Ni₃Co₂ [C2/c, #15] by DFT-PBEsol => total magnetic moment per atom 1.05 Bohr magnetons per atom
FePd₃ [Pmmn, #59], spins up-up-down-down by WC => total magnetic moment per atom 0.00 Bohr magnetons per atom [expt.: FePd3 (Cu3Au type, Pm-3m): saturation moment per atom = 1.1 μB (atomically ordered, low temperature)]
HfMnAg [I4mm, #107] by PBEsol+SOC => total magnetic moment per atom 0.89 Bohr magnetons per atom
MnRhCl6 [C2], spins 120° spiral by DFT (LDA) => total magnetic moment per atom 0.00 Bohr magnetons per atom
MnFeGe₂ [P4/mmm, #123], -1.5% biaxial strain in the (100) plane by DFT (LDA) => total magnetic moment per atom 0.13 Bohr magnetons per atom
Sr₂ScRuO₆ [Fm-3m, #225] by DFT (r2SCAN) (remark: not the ground state) => total magnetic moment per atom 0.30 Bohr magnetons per atom
PdNi₂Al [P4/mmm, #123] by AM05 => total magnetic moment per atom 0.16 Bohr magnetons per atom
FeAu7 [I4/mmm] by DFT (r2SCAN) => total magnetic moment per atom 0.00 Bohr magnetons per atom